{"compound": "SrCa2PdPt6B2", "space_group": "R-3m", "method": "r2SCAN meta-GGA", "unscreened Drude plasma frequency ħω_p [eV]": 3.09, "minimum unscreened plasma energy over polarizations [eV]": 2.68, "ħω of the lowest plasmon [eV]": 20.79, "plasmonic quality factor −ε1/ε2 at 633 nm": 0.45, "solar absorptance of an opaque sample [%]": 39, "daylight transmittance of a 10 nm film [%]": 30}
{"compound": "CaRu2AsP", "space_group": "I4mm", "method": "r2SCAN meta-GGA", "unscreened Drude plasma frequency ħω_p [eV]": 3.96, "minimum unscreened plasma energy over polarizations [eV]": 3.59, "ħω of the lowest plasmon [eV]": 20.06, "solar absorptance of an opaque sample [%]": 52, "daylight transmittance of a 10 nm film [%]": 28, "width of the energy range where the principal components of Re ε differ in sign [eV]": 0.00}
{"compound": "orthorhombic B₅GeNi₁₂", "space_group": "Immm", "method": "r2SCAN meta-GGA", "unscreened Drude plasma frequency ħω_p [eV]": 2.80, "minimum unscreened plasma energy over polarizations [eV]": 2.58, "ħω of the lowest plasmon [eV]": 21.44, "plasmonic quality factor −ε1/ε2 at 633 nm": 0.33, "solar absorptance of an opaque sample [%]": 36, "daylight transmittance of a 10 nm film [%]": 24}
{"compound": "PuMnGe", "space_group": "P63/mmc", "method": "r2SCAN meta-GGA", "unscreened Drude plasma frequency ħω_p [eV]": 2.75, "minimum unscreened plasma energy over polarizations [eV]": 1.73, "ħω of the lowest plasmon [eV]": 14.92, "solar absorptance of an opaque sample [%]": 48, "daylight transmittance of a 10 nm film [%]": 23, "width of the energy range where the principal components of Re ε differ in sign [eV]": 0.02}
{"compound": "TaNb4V", "space_group": "P-3m1", "method": "r2SCAN meta-GGA", "unscreened Drude plasma frequency ħω_p [eV]": 5.15, "minimum unscreened plasma energy over polarizations [eV]": 4.82, "ħω of the lowest plasmon [eV]": 10.50, "plasmonic quality factor −ε1/ε2 at 633 nm": 0.29, "solar absorptance of an opaque sample [%]": 32, "daylight transmittance of a 10 nm film [%]": 21}
{"compound": "tetragonal Y₂Zr", "space_group": "I4/mmm", "method": "r2SCAN meta-GGA", "unscreened Drude plasma frequency ħω_p [eV]": 2.19, "ħω of the lowest plasmon [eV]": 13.26, "plasmonic quality factor −ε1/ε2 at 633 nm": 0.24, "solar absorptance of an opaque sample [%]": 40, "daylight transmittance of a 10 nm film [%]": 29, "mean ε2 over 800–2500 nm (interband only, no Drude term)": 45}
{"compound": "orthorhombic Mo₃Ta", "space_group": "Cmmm", "method": "r2SCAN meta-GGA", "unscreened Drude plasma frequency ħω_p [eV]": 7.35, "minimum unscreened plasma energy over polarizations [eV]": 7.11, "ħω of the lowest plasmon [eV]": 11.00, "plasmonic quality factor −ε1/ε2 at 633 nm": 0.09, "solar absorptance of an opaque sample [%]": 34, "daylight transmittance of a 10 nm film [%]": 17}
{"compound": "monoclinic AsSb₃Se₂Y₆", "space_group": "C2/m", "method": "r2SCAN+rVV10", "unscreened Drude plasma frequency ħω_p [eV]": 3.99, "ħω of the lowest plasmon [eV]": 1.13, "above-plasmon transparency window width [eV]": 0.01, "solar absorptance of an opaque sample [%]": 62, "daylight transmittance of a 10 nm film [%]": 46, "width of the energy range where the principal components of Re ε differ in sign [eV]": 0.00}
{"compound": "SnNb5Se8", "space_group": "C2/m", "method": "r2SCAN meta-GGA", "unscreened Drude plasma frequency ħω_p [eV]": 1.76, "minimum unscreened plasma energy over polarizations [eV]": 0.88, "ħω of the lowest plasmon [eV]": 21.18, "solar absorptance of an opaque sample [%]": 53, "daylight transmittance of a 10 nm film [%]": 35, "width of the energy range where the principal components of Re ε differ in sign [eV]": 0.00}
{"compound": "Li3Rh2Ga3", "space_group": "R3m", "method": "r2SCAN meta-GGA", "unscreened Drude plasma frequency ħω_p [eV]": 5.37, "minimum unscreened plasma energy over polarizations [eV]": 3.21, "ħω of the lowest plasmon [eV]": 13.75, "plasmonic quality factor −ε1/ε2 at 633 nm": 0.84, "solar absorptance of an opaque sample [%]": 29, "daylight transmittance of a 10 nm film [%]": 38}
{"compound": "Mg4Au2In", "space_group": "R-3m", "method": "r2SCAN meta-GGA", "unscreened Drude plasma frequency ħω_p [eV]": 6.65, "minimum unscreened plasma energy over polarizations [eV]": 5.87, "ħω of the lowest plasmon [eV]": 9.75, "plasmonic quality factor −ε1/ε2 at 633 nm": 0.70, "solar absorptance of an opaque sample [%]": 22, "daylight transmittance of a 10 nm film [%]": 18}
{"compound": "orthorhombic In₆Ir₆Sr", "space_group": "Immm", "method": "r2SCAN meta-GGA", "unscreened Drude plasma frequency ħω_p [eV]": 3.72, "minimum unscreened plasma energy over polarizations [eV]": 2.32, "ħω of the lowest plasmon [eV]": 13.01, "plasmonic quality factor −ε1/ε2 at 633 nm": 0.14, "solar absorptance of an opaque sample [%]": 39, "daylight transmittance of a 10 nm film [%]": 29}
{"compound": "monoclinic Ga₂RuY₂", "space_group": "C2/m", "method": "r2SCAN meta-GGA", "unscreened Drude plasma frequency ħω_p [eV]": 2.45, "minimum unscreened plasma energy over polarizations [eV]": 2.22, "ħω of the lowest plasmon [eV]": 14.19, "plasmonic quality factor −ε1/ε2 at 633 nm": 0.14, "solar absorptance of an opaque sample [%]": 45, "daylight transmittance of a 10 nm film [%]": 30}
{"compound": "tetragonal Ga₄NbTi₂", "space_group": "I4/mmm", "method": "r2SCAN meta-GGA", "unscreened Drude plasma frequency ħω_p [eV]": 3.05, "minimum unscreened plasma energy over polarizations [eV]": 2.58, "ħω of the lowest plasmon [eV]": 16.64, "solar absorptance of an opaque sample [%]": 48, "daylight transmittance of a 10 nm film [%]": 21, "width of the energy range where the principal components of Re ε differ in sign [eV]": 0.00}
{"compound": "tetragonal HfMgZr", "space_group": "P4/nmm", "method": "r2SCAN meta-GGA", "unscreened Drude plasma frequency ħω_p [eV]": 3.47, "minimum unscreened plasma energy over polarizations [eV]": 2.40, "ħω of the lowest plasmon [eV]": 15.06, "plasmonic quality factor −ε1/ε2 at 633 nm": 0.26, "solar absorptance of an opaque sample [%]": 37, "daylight transmittance of a 10 nm film [%]": 20}
{"compound": "orthorhombic LaRu", "space_group": "Pnma", "method": "r2SCAN meta-GGA", "unscreened Drude plasma frequency ħω_p [eV]": 1.77, "minimum unscreened plasma energy over polarizations [eV]": 1.59, "ħω of the lowest plasmon [eV]": 10.04, "solar absorptance of an opaque sample [%]": 43, "daylight transmittance of a 10 nm film [%]": 19, "width of the energy range where the principal components of Re ε differ in sign [eV]": 0.00}
{"compound": "hexagonal CrNi₅", "space_group": "P6̄2m", "method": "r2SCAN meta-GGA", "unscreened Drude plasma frequency ħω_p [eV]": 3.18, "minimum unscreened plasma energy over polarizations [eV]": 2.84, "plasmonic quality factor −ε1/ε2 at 633 nm": 0.49, "solar absorptance of an opaque sample [%]": 32, "daylight transmittance of a 10 nm film [%]": 20, "width of the energy range where the principal components of Re ε differ in sign [eV]": 0.00}
{"compound": "rhombohedral Al₃CoY₂", "space_group": "R3̄m", "method": "r2SCAN meta-GGA", "unscreened Drude plasma frequency ħω_p [eV]": 3.15, "ħω of the lowest plasmon [eV]": 14.67, "plasmonic quality factor −ε1/ε2 at 633 nm": 0.15, "solar absorptance of an opaque sample [%]": 42, "daylight transmittance of a 10 nm film [%]": 26, "mean ε2 over 800–2500 nm (interband only, no Drude term)": 40}
{"compound": "orthorhombic Au₅PdSc₆", "space_group": "Cmmm", "method": "r2SCAN meta-GGA", "unscreened Drude plasma frequency ħω_p [eV]": 4.77, "minimum unscreened plasma energy over polarizations [eV]": 4.26, "ħω of the lowest plasmon [eV]": 11.88, "plasmonic quality factor −ε1/ε2 at 633 nm": 0.70, "solar absorptance of an opaque sample [%]": 39, "daylight transmittance of a 10 nm film [%]": 63}
{"compound": "tetragonal CuGaNi₂", "space_group": "P4/mmm", "method": "r2SCAN meta-GGA", "unscreened Drude plasma frequency ħω_p [eV]": 4.18, "minimum unscreened plasma energy over polarizations [eV]": 3.57, "ħω of the lowest plasmon [eV]": 16.98, "plasmonic quality factor −ε1/ε2 at 633 nm": 0.45, "solar absorptance of an opaque sample [%]": 36, "daylight transmittance of a 10 nm film [%]": 28}
{"compound": "hexagonal Ga₃Ge", "space_group": "P6₃/mmc", "method": "r2SCAN meta-GGA", "unscreened Drude plasma frequency ħω_p [eV]": 11.23, "minimum unscreened plasma energy over polarizations [eV]": 10.98, "ħω of the lowest plasmon [eV]": 14.29, "plasmonic quality factor −ε1/ε2 at 633 nm": 3.4, "solar absorptance of an opaque sample [%]": 7, "daylight transmittance of a 10 nm film [%]": 8}
{"compound": "Ti2NH", "space_group": "P3m1", "method": "r2SCAN meta-GGA", "unscreened Drude plasma frequency ħω_p [eV]": 3.52, "minimum unscreened plasma energy over polarizations [eV]": 3.40, "ħω of the lowest plasmon [eV]": 4.70, "above-plasmon transparency window width [eV]": 0.00, "plasmonic quality factor −ε1/ε2 at 633 nm": 0.13, "solar absorptance of an opaque sample [%]": 42}
{"compound": "orthorhombic LaSn₂Zn₂", "space_group": "Cmcm", "method": "r2SCAN meta-GGA", "unscreened Drude plasma frequency ħω_p [eV]": 4.30, "minimum unscreened plasma energy over polarizations [eV]": 2.24, "ħω of the lowest plasmon [eV]": 13.15, "plasmonic quality factor −ε1/ε2 at 633 nm": 0.09, "solar absorptance of an opaque sample [%]": 36, "daylight transmittance of a 10 nm film [%]": 17}
{"compound": "Ca2ZnGe3", "space_group": "P63/mmc", "method": "r2SCAN meta-GGA", "unscreened Drude plasma frequency ħω_p [eV]": 1.55, "minimum unscreened plasma energy over polarizations [eV]": 0.98, "ħω of the lowest plasmon [eV]": 14.19, "solar absorptance of an opaque sample [%]": 52, "daylight transmittance of a 10 nm film [%]": 18, "width of the energy range where the principal components of Re ε differ in sign [eV]": 0.00}
{"compound": "LaRh2Zn3", "space_group": "P6/mmm", "method": "r2SCAN meta-GGA", "unscreened Drude plasma frequency ħω_p [eV]": 4.57, "minimum unscreened plasma energy over polarizations [eV]": 3.99, "ħω of the lowest plasmon [eV]": 6.33, "plasmonic quality factor −ε1/ε2 at 633 nm": 0.42, "solar absorptance of an opaque sample [%]": 38, "daylight transmittance of a 10 nm film [%]": 29}
{"compound": "orthorhombic GaMg₆Pt₂", "space_group": "Immm", "method": "r2SCAN meta-GGA", "unscreened Drude plasma frequency ħω_p [eV]": 4.27, "minimum unscreened plasma energy over polarizations [eV]": 3.78, "ħω of the lowest plasmon [eV]": 10.57, "plasmonic quality factor −ε1/ε2 at 633 nm": 1.1, "solar absorptance of an opaque sample [%]": 23, "daylight transmittance of a 10 nm film [%]": 28}
{"compound": "rhombohedral Ca₄N₈Nb₃Sc", "space_group": "R3̄m", "method": "r2SCAN meta-GGA", "unscreened Drude plasma frequency ħω_p [eV]": 3.87, "minimum unscreened plasma energy over polarizations [eV]": 3.37, "ħω of the lowest plasmon [eV]": 1.46, "above-plasmon transparency window width [eV]": 0.70, "solar absorptance of an opaque sample [%]": 63, "daylight transmittance of a 10 nm film [%]": 71}
{"compound": "orthorhombic BiSc₄Se₂", "space_group": "Cmcm", "method": "r2SCAN meta-GGA", "unscreened Drude plasma frequency ħω_p [eV]": 2.02, "minimum unscreened plasma energy over polarizations [eV]": 1.61, "ħω of the lowest plasmon [eV]": 16.77, "plasmonic quality factor −ε1/ε2 at 633 nm": 0.08, "solar absorptance of an opaque sample [%]": 52, "daylight transmittance of a 10 nm film [%]": 43}
{"compound": "rhombohedral CaRh₄Sc₃", "space_group": "R3̄m", "method": "r2SCAN meta-GGA", "unscreened Drude plasma frequency ħω_p [eV]": 5.24, "ħω of the lowest plasmon [eV]": 10.91, "plasmonic quality factor −ε1/ε2 at 633 nm": 0.61, "solar absorptance of an opaque sample [%]": 39, "daylight transmittance of a 10 nm film [%]": 45, "width of the energy range where the principal components of Re ε differ in sign [eV]": 0.00}
{"compound": "La2PdPtAl2", "space_group": "Pmc21", "method": "r2SCAN meta-GGA", "unscreened Drude plasma frequency ħω_p [eV]": 2.40, "minimum unscreened plasma energy over polarizations [eV]": 1.85, "ħω of the lowest plasmon [eV]": 13.07, "plasmonic quality factor −ε1/ε2 at 633 nm": 0.08, "solar absorptance of an opaque sample [%]": 42, "daylight transmittance of a 10 nm film [%]": 26}
{"compound": "tetragonal Ca₂Ge₄Ir₃Pt", "space_group": "P4̄m2", "method": "r2SCAN meta-GGA", "unscreened Drude plasma frequency ħω_p [eV]": 3.80, "minimum unscreened plasma energy over polarizations [eV]": 2.34, "ħω of the lowest plasmon [eV]": 18.27, "plasmonic quality factor −ε1/ε2 at 633 nm": 0.73, "solar absorptance of an opaque sample [%]": 38, "daylight transmittance of a 10 nm film [%]": 35}
{"compound": "tetragonal Ga₂Ni₂Y", "space_group": "I4/mmm", "method": "r2SCAN meta-GGA", "unscreened Drude plasma frequency ħω_p [eV]": 4.94, "minimum unscreened plasma energy over polarizations [eV]": 4.84, "ħω of the lowest plasmon [eV]": 14.47, "plasmonic quality factor −ε1/ε2 at 633 nm": 0.43, "solar absorptance of an opaque sample [%]": 37, "daylight transmittance of a 10 nm film [%]": 39}